crystal & symmetry & system & functional & remark & ⁶⁹Ga principal hyperfine coupling constant (smallest in magnitude) [MHz] & middle principal value of A(⁶⁹Ga) by magnitude [MHz] & principal value of A(⁶⁹Ga) with the greatest magnitude [MHz] \\
\hline
wurtzite gallium nitride & #186 & vacant N site neighboring Sc replacing Ga, charge +2, spin 1/2, about Cs symmetry, nucleus: Ga with 3 N at 1.88 to 1.90 Å, 3.34 Å from the atom with the most spin, mean of 2 alike & HSE06 & the isotropic part lacks core polarization & -8.91 & -9.36 & 73.8 \\